DFT results

Cd4Hg2SeSTe4 in C222; r2SCANh (remark: doubtful: it includes the strain energy of another functional's geometry); energy of mixing from Cd2HgSTe2 and Cd2HgSeTe2 in the I-4m2 structure -0.257 meV/atom